Computed values

- CoSi2 [Fm-3m], added P atom, having taken the site of one Co, which it pushed off: LAK + defect scattering theory (remark: not checked against measurements; a host atom left its site as it relaxed; probably only metastable against splitting into two defects) Δρ$_0$/c in the dilute limit 14.0 μΩ cm per at.%